Calculated properties

Crystal	Space group	Case	Theory	Remark	Result
saddle point for the gas-phase Al(CH₃)₂Cl + SiH₂Cl₂ → Al(CH₃)Cl₂ + SiH₂ClCH₃ ligand-exchange reaction	-	singlet path	ωB97X-D3(BJ)	-	Si-C distance (forming bond) 2.20 Å; Si-C Mayer bond order (forming bond) 0.61
Cu(CH₄N₂O)(H₂O)₅²⁺ (aq)	-	octahedral, doublet, ligand bound by 1 carbonyl O; ligand, in any protonation state: urea	ωB97M-V/SMD//B3LYP-D4 with no outer waters	-	Wiberg bond order from Cu to the ligand's carbonyl O 0.24; lowest Wiberg bond order from Cu to water 0.06; highest Wiberg bond order from Cu to water 0.17
gaseous InCl(OSiMe3)	-	name: chloro(trimethylsiloxo)indium	ωB97M-V//ωB97X-D3(BJ)	not checked against measurements	adiabatic ionization energy 7.44 eV
vaporization of solid W₂Cl₁₀ to W₂Cl₁₀(g)	-	molecular crystal, space group P-1, 1 formula unit per primitive cell, hypothetical packing copied from the Mo analogue	rev-vdW-DF2	this method missed its lab check on differences between like compounds; probably too high, as the crystal has no thermal expansion or disorder; the crystal's vibrations may need more k-points; the crystal's electronic state is unsure	sublimation entropy at 298 K and 1 bar 204 J/(mol K)
clean W(110)	-	reaction Hf(NMe2)4 → C8H23HfN4* + H* (by C-H scission; Hf(NMe2)4 = tetrakis(dimethylamido)hafnium) at a full inhibitor layer of trichloro(propyl)silane (bound by Si(nPr)Cl3 → SiC3H7* + 3 Cl*; 1.3 per nm²), less one molecule per cell,, 1.48 nm² cell, gas at 10 Pa	transition-state theory on rev-vdW-DF2//r2SCAN+rVV10	not checked against measurements; the inhibitors move aside, over an unknown barrier; with estimated vibrations	log10 of the net rate per site in s⁻¹, ignoring competing reactions (150 °C) 4.1; log10 of the net rate per site in s⁻¹, ignoring competing reactions (250 °C) 4.1; log10 of the net rate per site in s⁻¹, ignoring competing reactions (350 °C) 4.0
parallel bilayer of HfS2 on H-MoTe2 in AbA BcA stacking	-	sites lettered from the bottom, anions in capitals, strained to a common lattice	HSE06 on r2SCAN+rVV10 geometries	not checked against measurements	valence band maximum relative to the vacuum above (at K) -5.311 eV; share of the valence band maximum on layer 1 from the bottom 100 %; share of the valence band maximum on layer 2 from the bottom 0.00 %; conduction band minimum relative to the vacuum above (at M) -5.010 eV; share of the conduction band minimum on layer 1 from the bottom 1 %; share of the conduction band minimum on layer 2 from the bottom 99 %
TiO₂ anatase	-	(001) film at +2% biaxial strain, space group I41/amd, the ideal anatase cell's axes a ≤ b, single domain at 0 K and fixed strain	LDA	the same calculation in r2SCAN+rVV10 missed its lab check	permittivity between fields of ±1 MV/cm (normal to the film) 26.4; polarization induced by 1 MV/cm (normal to the film) 2.25 μC/cm²; energy density stored at 1 MV/cm (normal to the film) 1.13 J/cm³
monoclinic InGaZnO₄	P2/m, #10	N in an interstitial position, with its cations ordered, in its lowest form at each charge	HSE06	the supercell may bias an open shell's anisotropy; not checked against measurements	change in formation energy at a hydrostatic volume change of -1.5% (charge +2, Fermi level at the valence band top) 290 meV; change in formation energy at a hydrostatic volume change of +1.5% (charge +2, Fermi level at the valence band top) -283 meV; change in formation energy at -2% biaxial strain in the (001) plane (charge +2, Fermi level at the valence band top) -109 meV; change in formation energy at +2% biaxial strain in the (001) plane (charge +2, Fermi level at the valence band top) 48 meV; change in formation energy at -1% strain under uniaxial stress along [100] (charge +2, Fermi level at the valence band top) 74 meV; change in formation energy at +1% strain under uniaxial stress along [100] (charge +2, Fermi level at the valence band top) -78 meV
polar orthorhombic (Pca21) ZrO2 with Sb on 18.8% of the cation sites and compensating vacancies on 4.69% of the O sites	-	stress-free, one quasi-random Zr26Sb6O61 cell, single domain, axis 1 the long one and 3 along the polarization as counted from fluorite	r2SCAN	not checked against measurements; uncertain, as one strain is very soft	piezoelectric constant d33 -0.8 pm/V; piezoelectric constant d31 -6.7 pm/V; piezoelectric constant d32 -2.6 pm/V; piezoelectric constant d15 -10.4 pm/V; piezoelectric constant d24 6.1 pm/V
a parallel bilayer of WSi2N4 in AbBcBbA BcCaCcB stacking	-	sites lettered from the bottom, anions in capitals	optB86b-vdW	not checked against measurements	valence band maximum relative to the vacuum above -5.166 eV; conduction band minimum relative to the vacuum above -3.232 eV
the reaction CH4* → CH3* + H* on Mo(110) precovered with 5.3 CH3 per nm²	-	1.12 nm² cell	optB88-vdW//rev-vdW-DF2	not checked against measurements	reaction energy (each species adsorbed separately) 0.05 eV
gas-phase ion-pair formation e⁻ + AlH2(SMe) → AlH(SMe)⁺ + H⁻ + e⁻	-	-	CCSD(T)//ωB97X-D3(BJ)	not checked against measurements	thermochemical threshold energy at 0 K 9.77 eV